With r²SCAN, we obtain for an O atom (neighbours Ga at 1.90 Å (which has 4 O), Ga at 1.93 Å (4 O), Ga at 1.97 Å (4 O); 1.5 Å from the defect) at an O vacancy (charge +2; the missing O was bonded to 3 Ga; nearest metals Ga at 1.4 Å, Ga at 2.2 Å, Ga at 2.4 Å, Ga at 3.4 Å and Ga at 3.5 Å) in indium gallium oxide (amorphous, 1 In per 5 Ga) (remark: such values missed their lab check; a learned potential made the glass; the structure isn't a minimum in HSE06; includes a lasting rearrangement of the glass) a ¹⁷O quadrupole coupling C_Q (eQV_zz/h) of 4.82 MHz and a quadrupole asymmetry parameter η of 0.36.